DFT results

According to HSE06 ΔSCF on r²SCAN geometries, Pd on Zr's site in monoclinic ZrO2 (P21/c) (charge 0, atom: Pd with 6 O at 1.96 to 2.15 Å, part of the defect) (remark: such values missed their lab check, which had only other elements) has a ΔE_B(Pd 3d) relative to Pd_Zr (q = -2) of 3.40 eV.